DFT results

With DFT-r2SCAN, we obtain for La2CuGa [Pmmn] an average atomic basin volume of lanthanum from Bader analysis of 24.6 Å^3, an average atomic basin volume of copper from Bader analysis of 23.0 Å^3 and an average atomic basin volume of gallium from Bader analysis of 27.3 Å^3.
Calculations on tetragonal Ag$_{4}$LaY$_{3}$ [P4/mmm] with DFT-r2SCAN yield an average atomic basin volume of lanthanum from Bader analysis of 25.1 Å^3, an average atomic basin volume of yttrium from Bader analysis of 17.2 Å^3 and an average atomic basin volume of silver from Bader analysis of 30.3 Å^3.
Calculations on monoclinic S$_{4}$ScTl$_{5}$ [C2/m] with r2SCAN+rVV10 yield an average atomic basin volume of thallium from Bader analysis of 30.6 Å^3, an average atomic basin volume of scandium from Bader analysis of 10.5 Å^3 and an average atomic basin volume of sulfur from Bader analysis of 26.7 Å^3.
Calculations on monoclinic FrRbS$_{3}$V [C2/m] with r2SCAN+rVV10 yield an average atomic basin volume of francium from Bader analysis of 42.8 Å^3, an average atomic basin volume of rubidium from Bader analysis of 28.6 Å^3, an average atomic basin volume of vanadium from Bader analysis of 10.4 Å^3 and an average atomic basin volume of sulfur from Bader analysis of 35.9 Å^3.
With DFT-r2SCAN, we obtain for orthorhombic Ag$_{3}$AuSr$_{4}$ [Pmm2] an average atomic basin volume of strontium from Bader analysis of 22.9 Å^3, an average atomic basin volume of silver from Bader analysis of 38.8 Å^3 and an average atomic basin volume of gold from Bader analysis of 40.5 Å^3.
With r2SCAN+rVV10, we obtain for triclinic C$_{9}$H$_{5}$ClN$_{2}$O$_{2}$ [P-1] an average atomic basin volume of carbon from Bader analysis of 8.3 Å^3, an average atomic basin volume of hydrogen from Bader analysis of 5.9 Å^3, an average atomic basin volume of oxygen from Bader analysis of 14.2 Å^3, an average atomic basin volume of nitrogen from Bader analysis of 15.7 Å^3 and an average atomic basin volume of chlorine from Bader analysis of 29.5 Å^3.
With DFT-r2SCAN, we obtain for tetragonal AuLa$_{4}$Pt$_{2}$ [I4$_{1}$/amd] an average atomic basin volume of lanthanum from Bader analysis of 26.0 Å^3, an average atomic basin volume of platinum from Bader analysis of 35.2 Å^3 and an average atomic basin volume of gold from Bader analysis of 41.1 Å^3.
Calculations on La5Ag2Bi [I4/mcm] with DFT-r2SCAN yield an average atomic basin volume of lanthanum from Bader analysis of 29.0 Å^3, an average atomic basin volume of silver from Bader analysis of 32.9 Å^3 and an average atomic basin volume of bismuth from Bader analysis of 44.9 Å^3.
Calculations on orthorhombic BiISe [Pnma] with r2SCAN+rVV10 yield an average atomic basin volume of bismuth from Bader analysis of 25.5 Å^3, an average atomic basin volume of selenium from Bader analysis of 30.5 Å^3 and an average atomic basin volume of iodine from Bader analysis of 43.1 Å^3.
With DFT-r2SCAN, we obtain for orthorhombic BaCu$_{6}$Ge$_{2}$S$_{8}$ [Pbcm] an average atomic basin volume of barium from Bader analysis of 25.4 Å^3, an average atomic basin volume of copper from Bader analysis of 13.9 Å^3, an average atomic basin volume of germanium from Bader analysis of 12.9 Å^3 and an average atomic basin volume of sulfur from Bader analysis of 23.2 Å^3.
With r2SCAN+U+rVV10, we obtain for trigonal Cl$_{6}$CuNaNp [P-31c] an average atomic basin volume of sodium from Bader analysis of 9.1 Å^3, an average atomic basin volume of copper from Bader analysis of 12.3 Å^3, an average atomic basin volume of neptunium from Bader analysis of 18.2 Å^3 and an average atomic basin volume of chlorine from Bader analysis of 30.5 Å^3.
Calculations on trigonal Ba$_{3}$MgO$_{9}$Pt$_{2}$ [P-3m1] with DFT-r2SCAN yield an average atomic basin volume of barium from Bader analysis of 20.9 Å^3, an average atomic basin volume of magnesium from Bader analysis of 4.6 Å^3, an average atomic basin volume of platinum from Bader analysis of 11.4 Å^3 and an average atomic basin volume of oxygen from Bader analysis of 12.1 Å^3.